Calculated properties

* amorphous multicomponent oxide with In, Ga and Zn cations in a mole ratio of 1:3:2, In atom (bonded to 5 O; to 6 O without the defect; 2.22 Å from the defect) at an O vacancy (charge +2; the missing O was bonded to 2 In and 1 Zn; nearest metals In at 2.2 Å, In at 2.5 Å, Zn at 2.7 Å, Ga at 3.4 Å and Ga at 3.5 Å): LAK on r2SCAN geometries (remark: such values missed their lab check, which had only other elements; a learned potential made the glass; includes a lasting rearrangement of the glass) ¹¹⁵In NQCC (C_Q) 201 MHz
* AlN(0001), with three F for every four top Al atoms: r2SCAN+rVV10 (remark: the slab has an unscreened polarization field; a thin slab's edges, which may be those of its other face) valence band maximum relative to vacuum -8.36 eV
* an O vacancy in amorphous In-Zn oxide (In:Zn = 5:1), mean over samples, Fermi level at the conduction band minimum, against ½O2: HISS (remark: a learned potential made the glass; not checked against measurements) E_f + Em (lowest formation energy, long-range migration barrier), q = +2 3.28 eV
* InAl7N8 (Cm), interstitial Co, an ordered alloy: HSE (remark: a lower state may be missing; this method missed its lab check on levels) zero-phonon transition energy for electron capture by the q = +2 defect 3.10 eV, lattice reorganization energy λ (e⁻ capture, initial q = +2) 0.93 eV, peak photon energy emitted if electron capture by the +2 charge state is radiative 2.17 eV, spectral width of the emission at T = 300 K (e⁻ capture, initial q = +2) 0.63 eV
* gas-phase ion-pair formation e⁻ + Sc(MeCp)3 → Sc(MeCp)2⁺ + MeCp⁻ + e⁻: PBE0-D3(BJ)//ωB97X-D3(BJ) (remark: not checked against measurements) thermodynamic threshold energy at 0 K 6.30 eV
* Ta2N (P-31m), O trapped at a vacancy of Ta, O with 5 Ta and 2 N neighbors: r²SCAN O vibrational energy ħω (lowest of three modes, frozen host lattice) 46 meV, O LVM energy (middle of 3 modes, fixed host) 57 meV, highest of the three localised-mode energies of oxygen (frozen host) 67 meV
* Al3Sc (Pm-3m), Sb replacing Sc: r2SCAN + defect scattering theory (remark: not checked against measurements) dilute-limit defect resistivity per at.% 10.9 μΩ cm per at.%
* amorphous multicomponent oxide with In, Ga and Zn cations in a mole ratio of 4:1:1, Zn atom (bonded to 4 O at 1.93 to 2.14 Å), non-defective cell, melt-quench realization 1: r²SCAN (remark: such values missed their lab check; a learned potential made the glass) ⁶⁷Zn quadrupolar coupling constant C_Q 24.7 MHz, quadrupolar asymmetry parameter ηQ 0.23
* the gas-phase dissociation CF3I⁺ → CF3 + I⁺: ωB97M-V//ωB97X-D3(BJ) (remark: not checked against measurements) energy of dissociation at 0 K 2.45 eV
* amorphous In2O3, O atom (bonded to 4 In; 3.20 Å from the defect) at an O vacancy holding two H (charge +2; as one H on metal and a hydroxyl; the missing O was bonded to 4 In; nearest metals In at 2.0 Å, In at 2.1 Å, In at 2.7 Å, In at 2.8 Å and In at 3.8 Å): r²SCAN (remark: such values missed their lab check; a learned potential made the glass) nuclear quadrupole coupling constant C_Q of ¹⁷O 2.92 MHz, quadrupolar asymmetry parameter ηQ 0.37
* HfCl4 adsorbed on Si(100)-(2×1) with one NH2 and one H per dimer, all NH2 on the same side of the row, adsorbed without dissociation, 0.85/nm²: r2SCAN+rVV10 (remark: not checked against measurements) E_ads (negative for stable adsorption) -1.83 eV
* amorphous SiO2 film surface with an areal OH density of 4.1/nm², reaction Mo(cht)(CO)3 → Mo(cht)(CO)2* + CO (Mo(cht)(CO)3 = tricarbonyl(cycloheptatriene)molybdenum) at a full inhibitor layer of bis(dimethylamino)dimethylsilane (bound by SiMe2(NMe2)2 + H* → SiC4H12N* + C2H7N; 2.1 per nm²), less one molecule per cell,, surface cell area 1.45 nm²: ωB97M-V//r2SCAN+rVV10 (remark: not checked against measurements; one patch of a glass that a learned potential made; the reference layer relaxed to a lower form; the separated products may be too high; the slab has a lower form) net reaction energy with reactants and products at infinite separation 0.94 eV
* otherwise H-covered Ge(001)-2×1, with its top layer of Si, band of the rock of SiH2 bonded to two Ge (one mode per cell) at the reacting site before the step Cl* + H* → HCl(g) (with both atoms from the first of two neighbouring top atoms that aren't dimerised (SiH-Cl and SiH-H); each site atom also has an outer H), 2.6 nm² cell: rev-vdW-DF2 (remark: not checked against measurements) surface-normal component of the infrared intensity per cell 0.0 km/mol
* antipolar Pbca-ZrO2 with 6.25% of the host cations replaced by scandium and 1.56% of the oxygen sites left vacant to compensate, -3% biaxial strain relative to the polar phase's (001) plane, lowest-energy orientation for this phase, one Zr30Sc2O63 SQS cell: GGA-PBEsol (remark: not checked against measurements) shortest cell edge in the pseudocubic setting 4.898 Å, intermediate pseudo-cubic cell parameter 5.089 Å, pseudocubic long-axis length 5.290 Å
* amorphous multicomponent oxide with In, Ga and Zn cations in a mole ratio of 2:1:1, Zn atom (bonded to 4 O; 3.21 Å from the defect) at an O vacancy (charge 0; the missing O was bonded to 1 In and 2 Ga; nearest metals In at 1.5 Å, Ga at 1.7 Å, Ga at 2.8 Å, Zn at 3.2 Å and Zn at 3.3 Å): HSE06 on r2SCAN geometries (remark: such values missed their lab check; a learned potential made the glass) ⁶⁷Zn quadrupolar coupling constant C_Q 28.9 MHz
* MoO2(NH)Cl(ad) → MoO2NCl(ad) + H(ad) on β-Mo2N(001) (Mo/N-terminated): harmonic transition-state theory on r2SCAN+rVV10//rev-vdW-DF2 (remark: the same calculation in rev-vdW-DF2 missed its lab check on barriers; the program warned about an electronic state) log10 of the rate constant of the forward reaction in s⁻¹ at 200 °C -0.5, log10 of the rate constant of the forward reaction in s⁻¹ at 300 °C 1.9, log10 of the rate constant of the forward reaction in s⁻¹ at 400 °C 3.6